First-principles data

TM gives Au1 Cu1 Ni1 Sn2 (P3m1, no. 156) a formation energy per atom of -0.20 eV atom⁻¹. SCAN predicts that Rh3 Te2 (R32, no. 155) has a formation energy per atom of -0.30 eV atom⁻¹. PET-MAD-S 1.6 (machine-learned potential) gives C2 V2 Zr1 (Immm, no. 71) a formation energy per atom of -0.75 eV atom⁻¹. MS-B86bl gives Mn4WIn3 (P4/mmm) (remark: doubtful: it includes the strain energy of another functional's geometry) a formation energy per atom of 0.17 eV atom⁻¹. SevenNet-0+D3(BJ) (machine-learned potential) predicts that NaLiZnTe2 (P3m1) has a formation energy per atom of -0.77 eV atom⁻¹. AM05 gives Ga2 Y1 Zn2 (I4/mmm, no. 139) (remark: doubtful: it includes the strain energy of another functional's geometry) a formation energy per atom of -0.44 eV atom⁻¹. rev-vdW-DF2 gives As2 Te3 W1 (P-3m1, no. 164) a formation energy per atom of 0.33 eV atom⁻¹. TM gives Ga1 Pd2 Sc3 Sn3 (P-6, no. 174) a formation energy per atom of -0.78 eV atom⁻¹. PBEsol predicts that TiAu4 (I4/m) has a formation energy per atom of -0.33 eV atom⁻¹. OFR2 predicts that Al1 Cu2 Sr2 (R-3m, no. 166) (remark: doubtful: it includes the strain energy of another functional's geometry) has a formation energy per atom of -0.18 eV atom⁻¹. PBEsol gives Cr1 S4 V4 (I4/m, no. 87) a formation energy per atom of -0.97 eV atom⁻¹. r²SCAN+rVV10 gives Al2 Ca2 In1 S8 V1 (P-42m, no. 111) a formation energy per atom of -1.52 eV atom⁻¹. r²SCAN predicts that RePt3 (P63/mmc) has a formation energy per atom of 0.04 eV atom⁻¹. rSCAN gives pyrite-type SiP2 (Pa-3) a formation energy per atom of -0.14 eV atom⁻¹. LDA gives Hf2 Mo1 Se3 Te3 (P3m1, no. 156) (remark: doubtful: it includes the strain energy of another functional's geometry) a formation energy per atom of -0.75 eV atom⁻¹. LDA gives Bi2 P1 S2 (C2/m, no. 12) (remark: doubtful: it includes the strain energy of another functional's geometry) a formation energy per atom of -0.26 eV atom⁻¹. r²SCAN gives Cu1 Ir1 Sc2 (Fm-3m, no. 225) a formation energy per atom of -0.76 eV atom⁻¹. r²SCAN+SOC gives Cu5 U1 (F-43m, no. 216) a formation energy per atom of 0.08 eV atom⁻¹. LAK gives Ag1 C1 N1 Te1 (Pnnm, no. 58) (remark: doubtful: it includes the strain energy of another functional's geometry) a formation energy per atom of 0.27 eV atom⁻¹. mBEEF gives C3 Pb1 Si6 (R3m, no. 160) (remark: doubtful: it includes the strain energy of another functional's geometry) a formation energy per atom of 0.23 eV atom⁻¹. SevenNet-0 (machine-learned potential) gives Ga2 Ti5 Zn1 (I4/mmm, no. 139) a formation energy per atom of -0.35 eV atom⁻¹. TM gives Ba2TcSe4 (I4/mmm) (remark: doubtful: it includes the strain energy of another functional's geometry) a formation energy per atom of -1.22 eV atom⁻¹. r²SCAN gives Hg1 Na2 S1 Se3 Si1 (Cm, no. 8) a formation energy per atom of -0.81 eV atom⁻¹. HSE06 gives Ag6 Au2 P1 (Immm, no. 71) a formation energy per atom of 0.06 eV atom⁻¹.